formula; space group; system; theory; remark; result
4H-SiC; -; F_C–V_C pair, one C(h) and one C(k) site, total magnetic moment 1 μB in charge state +2 and 0 μB in charge state +1, metastable configuration for charge +2; DD-r²SCAN; "it has rearranged away from the named sites; from an extrapolated curve; such barriers missed their lab check, and real ones can be far lower"; classical thermal barrier for hole capture from the 1D configuration-coordinate model, starting charge state +1 0.03 eV
monoclinic HfO2; P21/c; Ca on Hf's site next to a vacancy of O, on the O site with 3 Hf neighbours at a mean 2.08 Å, net spin 0 μB at charge +2 and 1 μB at charge +1, in a metastable form at charge +2; DD-r²SCAN; "may be a broken-symmetry spin state; one charge is never the lowest (negative U); the host also self-traps holes; from an extrapolated curve; such barriers missed their lab check, and real ones can be far lower"; "classical thermal barrier for hole capture from the 1D configuration-coordinate model, starting charge state +1 0.05 eV; nonradiative hole capture barrier in the Marcus approximation, charge state +1 before capture 0.06 eV"